Calculations on ZrTiTa2Mo6 (space group Amm2) (biaxially strained by -1% in the (001) plane) with EAM (force field) yield a volume of 16.5 Å³ per atom.
Calculations on KScTeSe (space group P1) with TM yield a volume of 28.7 Å³ per atom.
Calculations on Ti2TaW5 (space group C2/m) (+4.5% biaxial strain in the (001) plane) with r2SCAN+SOC yield a volume of 16.9 Å³ per atom.
Calculations on Al4TiO8 (space group C2/m) with SevenNet-0 (machine-learned potential) yield a volume of 10.5 Å³ per atom.